Computed values

formula & case & theory & remark & result \\
\hline
slab model of the orthorhombic Pbcn ZrO$_2$ (010) surface (free-standing, 8 cation layers) & indices in the a, b, c = 5.0, 5.6, 5.2 Å setting, adsorbate-free & one-shot HSE06 on r2SCAN+rVV10 orbitals and geometries & not checked against measurements; the Pbcn crystal isn't quite a minimum; it may have no barrier to the lower form; only metastable & surface formation energy (mean of both faces) 2.43 J/m²; total energy relative to the bulk m-phase (P21/c) 602.1 meV per cation \\
theta-Al$_2$O$_3$ (010) slab model (space group C2/m, 10 cation layers, no substrate) & reference cell for hkl: 11.8 × 2.9 × 5.6 Å, adsorbate loading per face: 3 H$_2$O per 64 Å² & r2SCAN+rVV10 & this method missed its lab check & surface formation energy (mean of both faces, relative to the crystal and free H2O at 0 K) 0.62 J/m²; average adsorption energy E$_{ads}$ per H$_2$O molecule, referenced to the clean slab (negative if favourable) -2.025 eV \\
free-standing (100) slab of antipolar orthorhombic (Pbca) Hf$_{0.5}$Zr$_{0.5}$O$_2$ with 6 cation layers & indexed with a 10.0 × 5.2 × 5.1 Å unit cell, Hf and Zr alternating plane by plane, on every face 1 × (3 O substituted by 2 N) per 27 Å² cell & r2SCAN+rVV10 & not checked against measurements & surface formation energy (mean of both faces, relative to the crystal and free NH3 and H2O at 0 K) 5.36 J/m²; relative energy ΔE with the bulk m-phase (P21/c) and isolated NH$_3$ and H$_2$O at 0 K as reference states 1499.4 meV per cation; ΔE$_{bulk}$ of the parent phase relative to the m-phase (P21/c) 21.6 meV per cation; absolute vacuum-level difference between the two surfaces 1.34 eV \\